formula & case & method & remark & result \\
\hline
pristine RuAl (110) facet & Mo atom (bonded to 2 O and 2 Cl, and to 2 Ru and Al of the surface) of intact adsorbed MoO2Cl2, surface coverage 1.00 nm⁻² & PBEsol ΔSCF on r2SCAN+rVV10 geometries & not checked against measurements; partly dissociated, with a bond stretched by over 18%; at best metastable, as a reacted form is lower; less sure for a transition metal in a compound & Mo 3d5/2 core-electron binding energy shift (ΔCEBE) from Mo attached to 2 O and 2 Cl in an isolated MoO$_{2}$Cl$_{2}$ molecule after adding the work function of the surface without adsorbate -5.06 eV \\
Ca/Hf co-substituted GaN in the layered hexagonal phase, kept flat, with cation-site fractions of 12.5% and 12.5%, respectively & no applied stress, one SQS realization with cell contents Ga$_{36}$Ca$_{6}$Hf$_{6}$N$_{48}$ & HSE06 on r2SCAN+rVV10 geometries & this method missed its lab check & calculated energy gap (counting any defect levels) 2.28 eV \\
van der Waals stack of two oppositely oriented ZrSe$_{2}$ monolayers in the AbC AcB arrangement & compressive normal stress of 8 GPa across the layers, letters run bottom to top, capital letters denote anions & r2SCAN+rVV10 & not checked against measurements & VBM at Γ relative to the vacuum level above -5.945 eV; wavefunction weight on layer 1 from the bottom at the valence band edge E$_{v}$ 57 %; wavefunction weight on layer 2 from the bottom at the valence band edge E$_{v}$ 43 %; conduction band minimum at M relative to the top vacuum level -5.107 eV; CBM weight on layer 1 from the bottom 36 %; CBM weight on layer 2 from the bottom 64 % \\
adsorbed Rh monomer on fully H-capped Si(111) (one H per topmost Si) & - & rev-vdW-DF2 & the same calculation in r2SCAN+rVV10 missed its lab check on barriers; it lies within the top layers, so is no ordinary adatom & minimum activation energy for surface diffusion by hopping 1.192 eV \\
Al(N(CH$_{3}$)$_{2}$)3 + TiBr$_{4}$ → Al(N(CH$_{3}$)$_{2}$)3Br + TiBr$_{3}$ (all species adsorbed, γ-TiAl(110), Al termination) & - & r2SCAN+rVV10//rev-vdW-DF2 & the same calculation in rev-vdW-DF2 missed its lab check; the energy of spin polarization is rev-vdW-DF2's; the program warned about an electronic state; the slab's lower magnetic state isn't used & E$_{act}$ vs. separately adsorbed reactants 1.03 eV \\
Mo(CO)₃* → Mo(CO)₂* + CO* on Si-terminated Mo₃Si(110) & - & r2SCAN+rVV10//rev-vdW-DF2 & the same calculation in rev-vdW-DF2 missed its lab check; an earlier saddle may be higher & activation energy (E$_{a}$) relative to the adsorbed reactant state 0.54 eV \\
electron-induced heterolytic cleavage C$_{2}$F$_{5}$CH$_{2}$OH → CF$_{3}$CF$_{2}$CHOH⁺ + H⁻ in the gas phase & parent molecule: 2,2,3,3,3-pentafluoro-1-propanol & r2SCAN-D4//ωB97X-D3(BJ) & not checked against measurements & thermochemical reaction threshold ΔE(0 K) 11.39 eV \\
CH3C adsorbed on Ir(111) & - & optB88-vdW//rev-vdW-DF2 & the same calculation in rev-vdW-DF2 missed its lab check & reaction energy of formation from gaseous CH$_{4}$ and gaseous H$_{2}$ 0.71 eV \\